DFT results

According to HISS, Cl on O's site in amorphous Ga-Zn oxide (Ga:Zn = 1:5) (at an O site originally bonded to Ga at 1.80 Å, Ga at 1.82 Å, Zn at 1.96 Å) (remark: a learned potential made the glass; not checked against measurements; one site in one model; includes a lasting rearrangement of the glass) has a reaction energy ΔE for V_O (charge 0) + ½Cl2 → filled site (charge +1) with EF at the conduction band minimum (negative if favourable) of -1.55 eV and a reaction energy ΔE for V_O (charge +2) + ½Cl2 → filled site (charge +1) with EF at the conduction band minimum (negative if favourable) of -4.05 eV. According to HISS, an As(Ga) center in CuAu-I ordered GaInAs2 (total magnetic moment 1 μB for q = +1 and 0 μB for q = 0) has an offset ΔQ of the potential energy curve minima for charge states +1 and 0 of 2.12 amu^½ Å and a max. atomic displacement, +1/0 of 0.09 Å. At the r²SCAN level, interstitial beryllium diffusion in MoSi2 (I4/mmm, tetragonal) shows a QTAIM charge of Be in the ground-state configuration of 1.35 e, a magnetic moment of Be in the lowest-energy state of 0 μ_B, a relaxation volume Ω_rel of the lowest-energy state of 9.3 Å^3, a shortest Be-Si distance in the lowest-energy state of 2.02 Å and a shortest Be-Mo distance in the lowest-energy state of 2.50 Å. At the r2SCAN+rVV10//rev-vdW-DF2 level, SiCl4(ads) → SiCl3(ads) + Cl(ads) on Si-terminated tetragonal WSi2(112), CH3-precovered at 4.8 nm⁻² (periodic surface cell of 1.24 square nanometres) (remark: the same calculation in rev-vdW-DF2 missed its lab check on clean surfaces' barriers; only an estimate, as no saddle converged; the clean surface's value is doubtful; it binds differently on the clean surface) shows a transition-state destabilization relative to the clean surface, both energies referenced to the gas (positive = less stable) of 1.50 eV. At the r²SCAN level, an O atom (bonded to 1 Ga and 2 Zn; 2.94 Å from the defect) at interstitial H (charge +1; as a hydroxyl; nearest metals Zn at 2.5 Å, Zn at 2.5 Å, Zn at 2.6 Å, Ga at 3.1 Å and In at 3.6 Å) in amorphous In-Ga-Zn-O (In:Ga:Zn = 1:3:6) (remark: not checked against measurements; a learned potential made the glass; includes a lasting rearrangement of the glass; without the cell's charged background, about 0.2 eV higher per unit of positive charge; with the core hole its sign may differ) shows an O 1s BE shift (initial state only) vs. mean O BE of the defect-free film of 0.31 eV and an initial-state O 1s core-level shift (CLS) from the same atom's binding energy in the pristine structure of 0.16 eV. According to HSE06 + transition-state theory with r2SCAN prefactors, interstitial H in amorphous In-Hf oxide (In:Hf = 5:1) (mean over sites) (remark: a learned potential made the glass; not checked against measurements; in r2SCAN it would probably ionise first at some sites) has a log10 k_hop(100 °C) in s⁻¹, minimum-Ea H migration between metal cations, defect charge -1 of 1.5, a log10 k_hop(250 °C) in s⁻¹, minimum-Ea H migration between metal cations, defect charge -1 of 4.9 and a log10 k_hop(400 °C) in s⁻¹, minimum-Ea H migration between metal cations, defect charge -1 of 6.8. At the PBEsol ΔSCF on r2SCAN+rVV10 geometries level, a C atom (in C7H20NSi, which has no bond to the surface; bonded to 3 H and Si; one of 3 alike) of reacted SiMe3(NEt2) (turned into C7H20NSi (with H from the slab, with no bond to the surface)) on a-SiO2 functionalized with OH at 4.1 groups/nm² (0.69 nm⁻² coverage) (remark: not checked against measurements; one small patch, and a learned potential made the glass; the surface is metastable, as it has a lower form; other products may be lower) shows a core-level C 1s binding-energy shift (relative to C bonded to 3 H and Si in gaseous SiMe3(NEt2)) of 0.40 eV. According to GGA-PBEsol, fluorite CoSi2 Σ9 (221)[1-10] symmetric tilt grain boundary with Mn replacing Co (0.79 at/nm² of solute) (remark: not checked against measurements; a lower, rearranged form isn't counted) has an energy of segregation from the same kind of site in bulk CoSi2 to the most stable site (negative if bound) of -0.72 eV. According to r²SCAN, C on O's site next to interstitial H in alpha-Al2O3 (R-3c) (net spin 0 μB at charge +3 and 1 μB at charge +2, in a metastable form at charge +2) (remark: it has rearranged away from the named sites; one charge is never the lowest (negative U); such values missed their lab check) has a relaxation energy in charge state +3, from the equilibrium geometry of charge state +2 of 2.61 eV and a relaxation energy in charge state +2, from the equilibrium geometry of charge state +3 of 4.16 eV. According to r²SCAN, C on As's site next to interstitial H in zinc-blende AlAs (F-43m) (charge 0, C3v symmetry, local vibrational mode: the 9th highest of 9, 2-fold degenerate, in a phonon gap) has a proportion of the vibrational mode's kinetic energy carried by an Al neighbour 2.02 Å away from the C of the defect (greatest share of 3 such neighbours) of 0.14, a mode kinetic energy fraction on Al at 2.02 Å from the defect C atom (2nd highest value among 3 such neighbors) of 0.14, a mode kinetic energy fraction on Al at 2.02 Å from the defect C atom (3rd highest value among 3 such neighbors) of 0.14, a fraction of the mode's kinetic energy localized on the defect's C atom of 0.10, a normalized kinetic energy distribution (KED) weight of the As atom contributing most to the mode out of 6 nearby of 0.05 and a modal KE fraction (nearby As, 2nd highest value of 6) of 0.05. At the RPBE//rev-vdW-DF2 level, NH3(ad) on a Mo(321) slab preloaded with 1.8 acac ligands per nm² (1.67 nm² cell, acac: acetylacetonate) (remark: the same calculation in rev-vdW-DF2 missed its lab check on clean surfaces; the layer has a lower arrangement that the search missed; the clean surface's cell may differ in width) shows a change in adsorption energy relative to the clean surface (positive = weaker binding) of 0.04 eV. At the r2SCAN+rVV10 level, manganese cluster (n = 2) on a monolayer MoSe2 support (most stable isomer not lying flat on the surface) shows a minimum Mn-Mn interatomic distance in the cluster of 2.41 Å, a d_min(Se_surf) of 2.32 Å, a qB(cluster) of 0.78 e, a total Hirshfeld spin moment of the cluster of 1.7 μ_B and a metal–support adhesion energy of the whole cluster, with the free cluster held in its adsorbed shape (positive if bound) of 1.18 eV.